Calculated properties

baddeleyite (ZrO$_{2}$), $\mathrm{Y_{Zr}}$–$\mathrm{Y_{Zr}}$ complex, charge state 0; r2SCAN; Q_O (Bader, single atom at r = 1.3 Å from the defect centre) -1.40 e; Q_O (Bader, single atom at r = 2.0 Å from the defect centre) -0.74 e; Q_O (Bader, single atom at r = 2.5 Å from the defect centre) -1.33 e; Q_O (Bader, single atom at r = 2.8 Å from the defect centre) -1.37 e; Q_O (Bader, single atom at r = 2.9 Å from the defect centre) -1.36 e; Q_O (Bader, single atom at r = 3.0 Å from the defect centre) -1.37 e
monoclinic HfO2 in P21/c, F on O's site next to La on Hf's site, charge -2, on the O site with 3 Hf at 2.04 to 2.14 Å; r2SCAN; avg. Bader charge (2 O sites, 3.8 Å from defect center) -1.33 e; Q_Hf (Bader, single atom at r = 4.0 Å from the defect centre) 2.53 e
cubic Y$_{2}$O$_{3}$ in Ia$\bar{3}$, cubic, $\mathrm{Ge_{Y}}$–$\mathrm{Hf_{Y}}$ complex, charge state 0, on the Y site with 6 O neighbors at 2.28 Å and the Y site with 6 O neighbors at 2.25–2.33 Å; r2SCAN; avg. Bader charge (2 O sites, 1.6 Å from defect center) -1.38 e; Q_O (Bader, single atom at r = 2.6 Å from the defect centre) -1.43 e; Q_Y (Bader, single atom at r = 2.9 Å from the defect centre) 2.21 e; Q_O (Bader, single atom at r = 3.0 Å from the defect centre) -1.45 e; Q_O (Bader, single atom at r = 3.1 Å from the defect centre) -1.44 e; Q_O (Bader, single atom at r = 3.3 Å from the defect centre) -1.42 e
bare amorphous Al2O3, surface O atom (bonded to 2 Al, and to Ti of the adsorbate; 0.2 Å above the adsorbate-free surface's top heavy atom) beside intact adsorbed TiCl4, coverage 0.90 per nm²; r²SCAN on r²SCAN+rVV10 geometries (remark: one small patch, and a learned potential made the glass; at best metastable, as a reacted form is lower); net Bader charge of the oxygen atom in the ground state -1.45 e; q$_{Bader}$(O) with the core hole (hole charge included) -0.88 e
bare hexagonal La$_{2}$O$_{3}$(0001) surface, surface O atom (bonded to 3 La, and to Si of the adsorbate; 0.5 Å above the adsorbate-free surface's top heavy atom) beside reacted SiH2Cl2 (split into ClH2Si (on La and O) and Cl (on La)), areal coverage of 0.83 per square nanometer; r²SCAN on r²SCAN+rVV10 geometries (remark: other products may be lower; a little less sure, as it converged slowly); q$_{Bader}$(O) with the core hole (hole charge included) -0.92 e